Simulation summary

Crystal, Symmetry, Case, Functional, Remark, Result
Li₃Mg₂, P1̄, -, GGA-PBE, -, electronic density of states near the Fermi level (within about 0.4 eV) 0.450 states/eV per atom
IrPtSi2, P21/m, "(010) surface, 3.5 Å film", GGA-PBEsol, -, electronic density of states near the Fermi level (within about 0.2 eV) 0.504 states/eV per atom
wurtzite AlAs, -, "neutral Cu interstitial, 36-atom cell, Al-rich", GGA-PBEsol, -, energy of formation 1.76 eV
VGaSb(0001) surface, P3₁12, 6.9 Å film, GGA-PBEsol, doubtful, electronic density of states near the Fermi level (within about 0.2 eV) 0.848 states/eV per atom; spin polarization near E_F -10.99 %; largest single-site spin moment (m_max) 1.704 Bohr magnetons
Ir2PdCuB2, Cc, -, rSCAN, -, electronic density of states near the Fermi level (within about 0.4 eV) 0.340 states/eV per atom
Al₃PAsSb, P3m1, -, GGA-PBEsol, -, lattice constant a 4.077 Å; c 10.03 Å
AlTaO₄(110) surface, I4₁md, 9.2 Å film, GGA-PBE, -, γ_surf 1.00 J/m2
GeCSi₆, Cm, -, r²SCAN, -, density 2.906 g/cm³; nearest-neighbor distance averaged over all atoms 2.147 Å; lattice constant a 12.85 Å; b 3.662 Å; c 6.180 Å; cell angle beta (conventional cell) 95.68 deg
TiCu₆Al, Pmm2, "neutral Al-on-Ti antisite defect, 32-atom cell, from the pure elements", r²SCAN, doubtful: it includes the strain energy of another functional's geometry, energy of formation -0.63 eV
Hf₄CN₃, C2/m, "Zr-for-Hf substitution (next to 1 C and 5 N), 25% Zr", SCAN, -, electronic density of states near the Fermi level (within about 0.4 eV) 0.262 states/eV per atom
Sb₂SeTe₂, P1, "neutral Se vacancy (site 2 of 3), 30-atom cell, from the pure elements", r2SCAN+rVV10, doubtful: it includes the strain energy of another functional's geometry, energy of formation 1.51 eV
Fe₃Co₂Ni, P4/mmm, -, LDA (VWN), -, electronic density of states near the Fermi level (within about 0.4 eV) 1.097 states/eV per atom; spin polarization near E_F -67.81 %; largest single-site spin moment (m_max) 2.729 Bohr magnetons